Simulation summary

According to RPBE//rev-vdW-DF2, the decomposition of surface-bound CH3CH2OH to surface-bound CH2CH2OH and H on Ir(111) with 7.8 coadsorbed Cl atoms per nm² (in-plane cell area 1.03 nm²) (remark: the layer rearranges into a higher form than its reference, and a lower one may exist; the barrier may be too high, as the path starts above the reactants' lowest state; the search may have missed a lower arrangement of the layer; the reactant is unbound in this method, so this means little) has an activation barrier from the adsorbed reactant of 1.88 eV. According to optB88-vdW//rev-vdW-DF2, the decomposition step of surface-bound cyclic C(CH2CH3)CH2CH2CH2CH2 to cyclic C(CH2CH3)CH2CH2CH2CH plus adsorbed H on Co/Si-terminated CoSi2(110) (remark: the same calculation in rev-vdW-DF2 missed its lab check) has an activation barrier from the adsorbed reactant of 0.71 eV. At the RPBE//rev-vdW-DF2 level, the reaction SiH3N(CH3)2* → SiH2N(CH3)2* + H* on Si-terminated NiSi2(111) precovered with 7.8 CO per nm² (1.15 nm² cell) (remark: the surface itself rearranges; an adsorbed state may be short-lived; the layer has a lower arrangement that the search missed; the layer is metastable; the reactant is unbound in this method, so this means little) shows an activation barrier from the adsorbed reactant of 1.04 eV. At the r2SCAN+rVV10//rev-vdW-DF2 level, cyclo[CH2CHCHCHCHCHCHCH]_ads → cyclo[CCHCH2CHCHCHCHCH]_ads + H_ads at the rhodium (100) surface (remark: the same calculation in rev-vdW-DF2 missed its lab check) shows an activation barrier from the adsorbed reactant of 0.65 eV.